Calculated properties

* trigonal tellurium [P3$_{1}$21], As at a substitutional site (AsTe), under the most favourable growth conditions for the dopant, Δμ_As = -0.01 eV and Δμ_Te = 0 eV relative to the elemental phases: r2SCAN+rVV10 with HSE06 band edges (remark: an unsure finite-size correction; not checked against measurements) formation energy with Fermi level at valence band top (charge -1) 0.70 eV, formation energy with Fermi level in mid gap 0.39 eV
* 3C-silicon carbide [F-43m], Na replacing C (NaC), under the most favourable growth conditions for the dopant, Δμ_Na = -0.14 eV and Δμ_C = -0.59 eV relative to the elemental phases: r2SCAN with HSE06 band edges (remark: not converged with the cell's size; not checked against measurements) formation energy with Fermi level at valence band top (charge +2) 5.20 eV, formation energy with Fermi level at valence band top (charge +1) 6.88 eV, formation energy with Fermi level at valence band top (charge 0) 8.77 eV, formation energy with Fermi level in mid gap 7.42 eV
* monoclinic zirconium dioxide, Rh replacing Zr (RhZr), under the most favourable growth conditions for the dopant, Δμ_Rh = -0.32 eV and Δμ_Zr = -8.68 eV relative to the elemental phases: r2SCAN with HSE06 band edges (remark: not checked against measurements) formation energy with Fermi level at valence band top (charge +4) -0.83 eV, formation energy with Fermi level at valence band top (charge +2) -0.28 eV, formation energy with Fermi level at valence band top (charge +1) 0.44 eV, formation energy with Fermi level at valence band top (charge 0) 1.74 eV, formation energy with Fermi level at valence band top (charge -1) 3.75 eV, formation energy with Fermi level at valence band top (charge -2) 7.88 eV
* cubic SrTiO3 [Pm-3m], Ni on Sr's site, in the growth that favours it most, with chemical potentials relative to the elements of -1.31 eV for Ni and -6.09 eV for Sr: r2SCAN with HSE06 band edges (remark: not checked against measurements) formation energy with Fermi level at valence band top (charge +2) -0.66 eV, formation energy with Fermi level at valence band top (charge +1) 0.00 eV, formation energy with Fermi level at valence band top (charge 0) 1.60 eV, formation energy with Fermi level at valence band top (charge -1) 4.42 eV, formation energy with Fermi level at valence band top (charge -2) 8.10 eV, formation energy with Fermi level in mid gap 1.60 eV